Simulation summary

bare Cu(111) surface, full inhibitor layer of pentanenitrile (bound by BuCN → C5H8N* + ½ H2), 1.48 nm² surface unit cell, packing density 6.1 molecules/nm² by r²SCAN+rVV10 (remark: the full layer is unfavourable at 200 °C and 100 Pa; this layer may not form) => Φ 3.58 eV
Ta [Im3̄m, #229], free-standing (111) nanofilm (thickness 0.67 nm), 7 ML thick by RPBE on rescaled r²SCAN geometries (remark: this method missed its lab check on elements' work functions) => work function Φ 3.62 eV
pseudomorphic niobium on the bare (0001) surface of θ-phase TaN terminated by tantalum, 1-monolayer film by r²SCAN+rVV10 (remark: the slab's magnetism may be an artefact) => WF 4.88 eV, min. distance, first deposited layer to substrate tantalum atoms 2.80 Å, first-layer Bader charge per atom 0.00 e, size of the outermost atomic layer's Hirshfeld spin moment, per atom 0.00 Bohr magnetons, top-layer d-band centroid relative to the Fermi energy 0.91 eV
NiSi [Pnma, #62], free-standing (001) nanofilm (thickness 0.84 nm), 12 atomic layers, Si termination top and bottom, bulk-truncated d_12(Si–Ni) = 0.59 Å, ordered H adatoms (5.9 nm⁻²) on the top face only by RPBE on rescaled r²SCAN geometries (remark: this method missed its lab check on elements' work functions) => work function Φ averaged over both faces 4.55 eV
SiCl* on Ru/Si-terminated RuSi(110) (CsCl-type), slab cell with a surface area of 0.97 nm² by rev-vdW-DF2 => Φ(θ = 1.0 nm⁻²) 5.07 eV, q_Bader per adsorbate (average, 1.0 nm⁻²) 0.44 e, Φ(θ = 3.1 nm⁻²) 4.98 eV, q_Bader per adsorbate (average, 3.1 nm⁻²) 0.44 e, Φ(θ = 4.1 nm⁻²) 5.36 eV, q_Bader per adsorbate (average, 4.1 nm⁻²) 0.20 e
pseudomorphic Zn film on W(110), 3-layer film by r²SCAN+rVV10 => WF 4.56 eV, min. distance, first deposited layer to substrate tungsten atoms 2.69 Å, first-layer Bader charge per atom -0.05 e, size of the outermost atomic layer's Hirshfeld spin moment, per atom 0.00 Bohr magnetons
Ir [Fm3̄m, #225], free-standing (110) nanofilm (thickness 1.36 nm), 10 ML thick by RPBE on rescaled r²SCAN geometries (remark: this method missed its lab check on elements' work functions) => work function Φ 4.82 eV
RhSi [P2₁3, #198], unsupported nanowire of diameter 0.64 nm with its axis along [111], made, 20 atoms/cell, cell formula Rh₁₀Si₁₀ by DFT (r2SCAN) (remark: this method missed its lab check on elements' work functions; counted from a Fermi level inside its gap) => work function Φ 4.47 eV
pseudomorphic Pd film on W(110), 1-monolayer film by r²SCAN+rVV10 => WF 4.38 eV, min. distance, first deposited layer to substrate tungsten atoms 2.67 Å, first-layer Bader charge per atom -0.37 e, size of the outermost atomic layer's Hirshfeld spin moment, per atom 0.00 Bohr magnetons, top-layer d-band centroid relative to the Fermi energy -2.68 eV
(100) facet of CoSi, Co/Si-terminated, with adsorbed CH₂CHCH₂, slab cell with a surface area of 1.17 nm² by rev-vdW-DF2 => Φ(θ = 0.9 nm⁻²) 4.50 eV, q_Bader per adsorbate (average, 0.9 nm⁻²) -0.68 e, Φ(θ = 1.7 nm⁻²) 4.29 eV, q_Bader per adsorbate (average, 1.7 nm⁻²) -0.70 e, Φ(θ = 2.6 nm⁻²) 4.16 eV, q_Bader per adsorbate (average, 2.6 nm⁻²) -0.73 e
Mo [Im3̄m, #229], free-standing (111) nanofilm (thickness 0.73 nm), 8 ML thick by RPBE on rescaled r²SCAN geometries (remark: this method missed its lab check on elements' work functions) => work function Φ 3.92 eV
initially bare Al(111), after adsorbing 7.3 Br per nm², 0.83 nm² cell by rev-vdW-DF2//r²SCAN+rVV10 (remark: a rebuilt layer, which a real surface needn't reach; r2SCAN+rVV10 missed its lab check on level shifts) => Φ 5.72 eV, work-function difference, modified minus unmodified surface 1.48 eV
TaAs [I4₁md, #109], unsupported nanowire of diameter 1.28 nm with its axis along [110], made, 36 atoms/cell, cell formula Ta₁₈As₁₈ by RPBE on rescaled r²SCAN geometries (remark: this method missed its lab check on elements' work functions; partly reconstructed from the ideal cut) => work function Φ 4.31 eV
TiN [Fm3̄m, #225], unsupported nanowire of diameter 0.63 nm with its axis along [111], made, 24 atoms/cell, cell formula Ti₁₂N₁₂ by RPBE on rescaled r²SCAN geometries (remark: this method missed its lab check on elements' work functions) => work function Φ 3.16 eV
B adatom layer on the (110) face of tungsten, slab cell with a surface area of 1.14 nm² by rev-vdW-DF2 (remark: lies above a mixture of thinner and denser layers in rev-vdW-DF2) => Φ(θ = 22.0 nm⁻²) 5.93 eV, q_Bader per adsorbate (average, 22.0 nm⁻²) -0.30 e
CoAl [Pm3̄m, #221], free-standing (111) nanofilm (thickness 0.73 nm), 9-atomic-layer slab with two Al-terminated surfaces by r²SCAN on rescaled PBEsol geometries (remark: this method missed its lab check on elements' work functions) => work function Φ 4.65 eV
OH adlayer on Si-terminated CoSi₂(111), slab cell with a surface area of 1.12 nm² by rev-vdW-DF2 (remark: the surface itself rearranges) => Φ(θ = 13.5 nm⁻²) 4.57 eV, q_Bader per adsorbate (average, 13.5 nm⁻²) -0.79 e
RuAl [Pm3̄m, #221], free-standing (111) nanofilm (thickness 1.12 nm), 13 atomic layers thick, Al-terminated top and bottom, top side covered with 6.5 ordered N adatoms per nm² by DFT (r2SCAN) (remark: this method missed its lab check on elements' work functions; the adsorbed layer is unstable against desorbing as molecules) => work function Φ averaged over both faces 4.42 eV
surface-bound SiCl on the (111) facet of platinum, slab cell with a surface area of 1.29 nm² by rev-vdW-DF2 (remark: the surface itself rearranges; at best metastable in rev-vdW-DF2) => Φ(θ = 8.6 nm⁻²) 4.89 eV, q_Bader per adsorbate (average, 8.6 nm⁻²) 1.23 e, Φ(θ = 9.3 nm⁻²) 5.15 eV, q_Bader per adsorbate (average, 9.3 nm⁻²) 1.15 e
pseudomorphic Nb film on Al(110), 3-layer film by r²SCAN+rVV10 => WF 3.69 eV, min. distance, first deposited layer to substrate aluminum atoms 2.79 Å, size of the outermost atomic layer's Hirshfeld spin moment, per atom 0.43 Bohr magnetons, top-layer d-band centroid relative to the Fermi energy 0.79 eV
atomic Al on the Al/Ni-terminated NiAl(110) surface, slab cell with a surface area of 0.94 nm² by rev-vdW-DF2 => Φ(θ = 1.1 nm⁻²) 4.63 eV, q_Bader per adsorbate (average, 1.1 nm⁻²) 0.68 e, Φ(θ = 12.8 nm⁻²) 4.40 eV, q_Bader per adsorbate (average, 12.8 nm⁻²) 0.29 e
PF₃ adlayer on Si-terminated Mo₃Si(110), slab cell with a surface area of 1.35 nm² by rev-vdW-DF2 => Φ(θ = 0.7 nm⁻²) 4.93 eV, q_Bader per adsorbate (average, 0.7 nm⁻²) -0.21 e, Φ(θ = 1.5 nm⁻²) 5.11 eV, q_Bader per adsorbate (average, 1.5 nm⁻²) -0.19 e, Φ(θ = 2.2 nm⁻²) 5.23 eV, q_Bader per adsorbate (average, 2.2 nm⁻²) -0.18 e
adlayer of Cp on N-terminated ε-TaN(10-11), slab cell with a surface area of 1.12 nm² by rev-vdW-DF2 (remark: a forced packing, past saturation) => Φ(θ = 4.5 nm⁻²) 3.73 eV, q_Bader per adsorbate (average, 4.5 nm⁻²) -0.48 e
WC [P6̄m2, #187], free-standing (0001) nanofilm (thickness 4.12 nm), 29-atomic-layer slab with two W-terminated surfaces by RPBE on rescaled r²SCAN geometries (remark: this method missed its lab check on elements' work functions) => work function Φ 4.86 eV